{"formula": "NO2 adsorbed on hydroxylated α-cristobalite SiO2(101) with 4.9 single Si–OH groups per nm²", "case": "molecular adsorption, coverage 0.61 nm⁻²", "xc": "RPBE-D3//r²SCAN+rVV10", "remark": "the same calculation in r2SCAN+rVV10 missed its lab check", "adsorbate binding energy E_b (more negative = stronger binding) [eV]": -0.18}
{"formula": "SiH2Cl2 adsorbed at the fluorinated (0001) face of α-Al2O3, 15.3 bridging F per square nanometre", "case": "molecular adsorption, coverage 0.73 nm⁻²", "xc": "rev-vdW-DF2//r²SCAN+rVV10", "remark": "not checked against measurements", "adsorbate binding energy E_b (more negative = stronger binding) [eV]": -0.24}
{"formula": "SiMe3Cl adsorbed on Si(100)-(2×1), with one OH and one H on each dimer, and every OH on the same side of the row", "case": "molecular adsorption, coverage 0.85 nm⁻²", "xc": "RPA@PBEsol//r²SCAN+rVV10", "remark": "not checked against measurements", "adsorbate binding energy E_b (more negative = stronger binding) [eV]": -0.33}
{"formula": "adsorbed H2S on bare amorphous HfO2", "case": "molecular adsorption, coverage 0.84 nm⁻²", "xc": "r²SCAN+rVV10", "remark": "not checked against measurements; one small patch, and a learned potential made the glass; at best metastable, as a reacted form is lower in r2SCAN+rVV10", "adsorbate binding energy E_b (more negative = stronger binding) [eV]": -1.12}